| compound | space group | case | theory | remark | result |
|---|---|---|---|---|---|
| 4H-silicon carbide | - | P dopant on a C site next to antisite Si on the C sublattice, 4H, q = +1, C site with 4 Si at 1.88–1.90 Å and C site with 4 Si at 1.89 Å | r2SCAN | such values missed their lab check; the frozen core may make Si's shifts 10 to 20% too large | initial-state Si 2p binding-energy shift from the perfect crystal (one atom 3.5 Å from the defect's centre, the higher in value of 2 sorts there) 0.38 eV; initial-state Si 2p binding-energy shift from the perfect crystal (one atom 4.5 Å from the defect's centre) 0.43 eV |
| rhodium | No. 225 | free-standing (100) slab, 1.14 nm thick,, 6 atomic planes, ordered array of 6.9 Cl adatoms per nm² on the upper surface | r2SCAN | magnetic here, unlike the bulk, perhaps spuriously; functionals differ widely on its moments | largest atomic magnetic moment 0.34 μB; lowest atomic magnetic moment (negative if opposed to the largest) -0.06 μB; net sum of the atomic magnetic moments (per 13-atom cell) 1.04 μB |
| germanium | - | Sb-vacancy complex, at the measured lattice, charge 0, spin 1/2, about Cs symmetry, nucleus: Ge with 4 Ge at 2.45 to 2.47 Å, 4.09 Å from the atom with the most spin | HSE06 | the isotropic part lacks core polarization | principal ⁷³Ge hyperfine value (smallest in size) -13.3 MHz; principal ⁷³Ge hyperfine value (middle in size) -13.7 MHz; principal ⁷³Ge hyperfine value (largest in size) -19.8 MHz |
| c-boron nitride | - | Pt dopant on a B site | G₀W₀@r²SCAN + r²SCAN relaxation energies | spin-orbit coupling matters here, and is left out; less sure for a partly filled d or f shell; a charge may not be stable; an unsure finite-size correction; the host's gap may be too narrow; not converged with the cell's size; not checked against measurements | transition level above valence band (+3/+2) 0.01 eV |
| interstitial O near the interface of SiO2 on Si0.75Ge0.25(001) strained to Si | - | 1.9 Å into the amorphous SiO2 from interface 1, bonded to 1 Ge + 2 Si at charge +1, bonded to 2 Si at charge -2, Fermi level at the VBM of Si0.75Ge0.25, against O2 molecules | HSE06 | one site in one model; not checked against measurements | formation energy (charge 0) -4.31 eV; formation energy (charge -1) -2.13 eV |
| 5-layer stack of H-MoTe2 in AbA CaC AbA BcB CaC stacking | - | sites labeled bottom to top, uppercase for anions and lowercase for cations | r²SCAN+rVV10 | - | lattice constant (fixed at the lone layer's) 3.536 Å |
| wet-etch hydrolysis of the Si-O bond of Si(CH2OH)(OH)2-OSiH3 by water with H3PO4 as helper (cluster stand-in for a low-k film or silane monolayer) | - | microsolvated by 3 extra waters, 1 mol/L etchant, associative route | LC-ωPBE-D3(BJ)/SMD//B3LYP-D4 | this method missed its lab check | Gibbs energy barrier at 25 °C (largest rise from the reactants or any minimum reached first) 70.0 kJ/mol; log10 of the Eyring rate per bond in s⁻¹ (25 °C, 1 mol/L of etchant) 0.5 |
| amorphous GaZnO_x (Ga/Zn = 5/1) | - | O atom (neighbours Ga at 1.85 Å (which has 4 O), Ga at 1.86 Å (5 O), Ga at 1.92 Å (5 O)), pristine, quenched model 5, 1 eV broadening, energies calibrated against the measured ZnO peak | r²SCAN with a full core hole | such values missed their lab check; a learned potential made the glass | onset of the O K-edge absorption (where the cross-section reaches 0.25 Mb) 532.84 eV; centroid of the O K-edge absorption (over 528 to 548 eV) 539.34 eV; peak energy of the O K-edge absorption (1st of 4 peaks) 534.2 eV; peak energy of the O K-edge absorption (2nd of 4 peaks) 537.7 eV; peak energy of the O K-edge absorption (3rd of 4 peaks) 540.9 eV; peak energy of the O K-edge absorption (4th of 4 peaks) 542.5 eV |
| Ruddlesden-Popper Sr4Ti3O10 with 2 Pb for Sr in 2 formula units | - | lowest arrangement found, stress-free, space group P-1, the ideal Ruddlesden-Popper cell's axes a ≤ b, single domain at 0 K and fixed strain | LDA | the same calculation in r2SCAN+rVV10 missed its lab check; functionals disagree on whether it's polar | lowest principal static permittivity 73.1; middle principal static permittivity 138; highest principal static permittivity 193 |
| W at the coincidence interface of Ir(111) with two sheets of graphene | - | one solute atom per 0.83 nm², matched at 13:16 surface cells, rotated by 13.9°, graphene strained by -0.5% and -0.5% | r²SCAN+rVV10 | not checked against measurements; an idealized interface, with no sites tried inside the graphene | free-surface segregation energy from a substitutional site in bulk Ir (negative if bound) (solute on the graphene fracture surface) 9.00 eV |
| amorphous InZnO_x (In/Zn = 1/2) | - | O atom (bonded to 1 In and 3 Zn; 3.95 Å from the defect) at interstitial H (charge -1; as a hydroxyl; nearest metals Zn at 2.7 Å, In at 2.7 Å, Zn at 2.8 Å, Zn at 3.1 Å and Zn at 3.1 Å) | r2SCAN | such values missed their lab check; a learned potential made the glass; it may ionize in a larger cell; metals trap two of the electrons, and in HSE06 such forms are almost never as stable as charge +1; includes a lasting rearrangement of the glass | quadrupole coupling C_Q of ¹⁷O -1.94 MHz; field-gradient asymmetry η 0.58 |
| MoO2F2* → MoO2F* + F* on Mo(110) precovered with 10.7 F/nm² | - | simulation cell of 1.12 nm² in the surface plane | harmonic transition-state theory on RPBE//rev-vdW-DF2 | the layer rearranges into a higher form than its reference, and a lower one may exist; the layer has a lower arrangement that the search missed; the saddle has no imaginary mode on a rigid slab; an earlier saddle may be higher; may be too fast, as any rise to the separated fragments isn't counted | log10 of the forward rate constant in s⁻¹ (200 °C) 9.8; log10 of the forward rate constant in s⁻¹ (300 °C) 10.3; log10 of the forward rate constant in s⁻¹ (400 °C) 10.6 |
| Si(111), with one OH on each top Si atom | - | band of the Si-O stretch of O bonded to Mo and Si (mixed with the Mo-O stretch of O bonded to Mo and Si; motion of the slab's own bonds; one mode per cell) at the reacting site after the step O-H* + MoO2Cl2 → O-MoO2Cl* + HCl, 1.2 nm² cell | PBEsol | an idealized termination; the product may have lower forms | harmonic wavenumber 492 cm-1 |
| decomposition of chemisorbed or physisorbed CH2CH to surface-bound CH2C and H on Al/Ru-terminated RuAl(110) | - | - | optB88-vdW//rev-vdW-DF2 | not checked against measurements | reaction energy (each species adsorbed separately) -0.31 eV |
| amorphous InGaO_x (In/Ga = 3/1) | - | O atom (bonded to 2 In and 1 Ga; to 2 In and 2 Ga without the defect; 3.59 Å from the defect) at interstitial H (charge -1; as a hydroxyl; nearest metals Ga at 2.4 Å, In at 2.6 Å, In at 2.7 Å, In at 2.8 Å and In at 2.9 Å) | r2SCAN | not checked against measurements; a learned potential made the glass; metals trap two of the electrons, and in HSE06 such forms are almost never as stable as charge +1; includes a lasting rearrangement of the glass; without the cell's charged background, about 0.2 eV higher per unit of positive charge; with the core hole its sign may differ | initial-state O 1s binding-energy shift (relative to its element's mean in the defect-free film) -0.14 eV; initial-state O 1s binding-energy shift (relative to the same atom without the defect) 0.25 eV |
| non-crystalline CaMgSi2O6 | - | one triplet O2 molecule, at one cell's bottleneck, in a ring of 2 Ca, 1 Mg, 3 Si and 6 O atoms, centred 1.74 Å from the nearest atom of the undisturbed glass, closest contact O to O 2.30 Å | rev-vdW-DF2 on r²SCAN+rVV10 geometries | not checked against measurements; a learned potential made the glass; bonds of the glass change; the search can miss sites where the gas takes an electron or reacts; a lower path may be missing | barrier to permeation (highest point of the easiest path through the glass, relative to the free gas) 2.76 eV; barrier to diffusion (highest point of the easiest path through the glass, relative to the lowest site) 2.31 eV |